| Compound | Symmetry | System | Functional | Remark | Result |
|---|---|---|---|---|---|
| HfSi2 | Cmcm | interstitial Hf | r2SCAN | this method missed its lab check on diffusion in compounds; its lowest form is Hf on Si's site plus Si interstitial; a lower path may exist | migration barrier (along a) 1.27 eV; activation energy of diffusion, formation plus migration (along a, stoichiometric crystal at 300 °C) 7.63 eV; migration barrier counted from the lowest metastable state on its path (along a) 0.60 eV; saddle-point energy relative to the unreconstructed defect (along a) 1.26 eV; migration barrier (along b) 4.34 eV; activation energy of diffusion, formation plus migration (along b, stoichiometric crystal at 300 °C) 10.70 eV |
| scandium trialuminide | Pm-3m, #221 | Scᵢ | RPBE | the same calculation in r2SCAN missed its lab check on diffusion in compounds; its lowest form is Sc on Al's site plus Al interstitial | migration barrier 0.72 eV; activation energy of diffusion, formation plus migration (stoichiometric crystal at 300 °C) 4.57 eV; saddle-point energy relative to the unreconstructed defect 0.63 eV |
| TaSi2 | P6222 | interstitial Si | PBEsol | the same calculation in r2SCAN missed its lab check on diffusion in compounds | migration barrier (in the basal plane) 0.45 eV; activation energy of diffusion, formation plus migration (in the basal plane, stoichiometric crystal at 300 °C) 4.68 eV; migration barrier counted from the lowest metastable state on its path (in the basal plane) 0.15 eV; migration barrier (along c) 0.45 eV; activation energy of diffusion, formation plus migration (along c, stoichiometric crystal at 300 °C) 4.68 eV; migration barrier counted from the lowest metastable state on its path (along c) 0.15 eV |
| IGZO | P2/m, #10 | Caᵢ migration, with its cations ordered, path: the lowest for long-range travel along one line, charge +2 | r2SCAN | not checked against measurements | migration barrier 1.49 eV |
| single Al adatom on the Lu-terminated (100) surface of C15-Al₂Lu | - | without reconstruction, thermodynamically most stable termination | r2SCAN | this method missed its lab check on pure metals' adatoms; uses lower magnetic states in which it wasn't relaxed; this ideal face wouldn't be stable in equilibrium | migration barrier (along the slower of two perpendicular surface axes) 1.07 eV; migration barrier (along the faster of two perpendicular surface axes) 0.93 eV |
| dimolybdenum nitride | I4₁/amd, #141 | Cu diffusion by exchange with a vacancy, substituting for Mo, as a complex with a vacant Mo site | optB86b-vdW on r2SCAN geometries | not checked against measurements; the host's order may not be its lowest; the perfect host can distort, which makes this less sure; activation energies built on it missed their lab check | migration barrier (in all three dimensions) 2.74 eV; top of the highest hop in which the guest moves (above the lowest guest-vacancy pair) 0.05 eV |
| surface monovacancy on the (10-10) facet of hcp ruthenium | - | in a larger cell of 165 sites, ideal cut, lowest-energy termination | PBEsol | the same calculation in r2SCAN missed its lab check on pure metals' adatoms | migration barrier (along [010]) 1.65 eV; migration barrier (across [010]) 1.65 eV |
| α-Al2O3 | R-3c | Ru migration by the interstitial mechanism, path: the lowest for long-range travel within one plane, charge +1 | PBEsol | not checked against measurements | migration barrier 2.71 eV |